DFT results

## MnPt5Si [P4/mmm]
DFT (r2SCAN) results
highest magnetic moment on any atom: 4.10 μ_B
magnetisation μ_0M: 0.48 T
absolute spin polarisation at the Fermi level: 18 %
magnetic energy difference ΔE = E_other − E_FM (lowest-energy other order): 40 meV per magnetic atom

## rhombohedral palladium platinum antimonide PdPt2Sb2 [R-3m]
RPBE results
ΔE_H (RPBE): -0.16 eV
ΔE_S (RPBE): -0.278 eV
difference in energy of adsorption (H minus S) at the GGA-RPBE level: 0.12 eV

## LaCuSn [P63/mmc]
DFT (LDA) results
atomic volume: 23.4 Å3/atom

## SrCa2Sc6O12 [P-3]
r2SCAN+rVV10 results
D_calc: 4.15 g/cm3
signed distance to the hull of all other phases (positive above): 31 meV per atom
cohesion energy: 6.84 eV atom⁻¹

## V3SiC2 [P63/mmc], interstitial N
DFT (r2SCAN) results
N binding energy (one added atom): 1.01 eV
V(host + one N atom) − V(host): 5.4 Å^3
net cell magnetic moment change ΔM for one added N atom: 0.00 μ_B

## hexagonal cadmium telluride
G0W0 from r2SCAN (with r2SCAN's spin-orbit coupling added) results
calculated min. direct gap (G0W0, incl. SOC): 1.59 eV
calculated G₀W₀+SOC gap difference E_g(direct) − E_g(fundamental): 0.00 eV

## MnOs [Pmma], transition: Néel
r2SCAN disordered spins results
mean-field estimate of T_N from the spin-disordered state: 1434 K

## tetragonal intermetallic Ca4Mg3(001) surface [I4/mmm], slab: large
RPBE results
ΔE_H (RPBE): -0.31 eV
ΔE_S (RPBE): -3.38 eV
difference in energy of adsorption (H minus S) at the GGA-RPBE level: 3.07 eV

## monoclinic Al2Se3 (aluminium selenide) [Cc]
DFT (r2SCAN) results
G-modulus: 23 GPa
Young's modulus: 56 GPa

## monoclinic MnBO3 [C2/c]
DFT (r2SCAN) results
K_0: 162 GPa

## triclinic CaSi2B2O8(1-10) surface [P-1]
r2SCAN+rVV10 results
surface energy σ: 0.86 J m-2

## tetragonal MoGeSi [P4/nmm]
DFT (r2SCAN) results
degree of elongation of the equilibrium particle shape: 1
flatness of the Wulff construction: 1.3
percentage of total facet area from the dominant form in the equilibrium morphology: 22 %
area-weighted mean surface energy from the Wulff construction: 1.986 J m-2
energy of formation for a particle 5 nanometres in size: -0.079 eV atom⁻¹
equilibrium crystal shape (ECS) sphericity Ψ: 0.95